First-principles data

crystal	system	theory	remark	chlorine–hafnium bond length [Å]	H···acceptor distance of the hydrogen bond accepted from O [Å]	height along the surface normal, measured from the adsorbate-free slab's topmost heavy atom [Å]
α-Al2O3 with a hydroxylated (1-102) facet carrying terminal OH at 4.1 nm⁻² and bridged OH at 4.1 nm⁻²	Cl atom (bonded to Hf; accepting an H bond from O; one of 2 alike) of intact adsorbed HfCl4, surface coverage 0.82 nm⁻²	r2SCAN+rVV10	a bond of the surface opens	2.41	2.56	2.3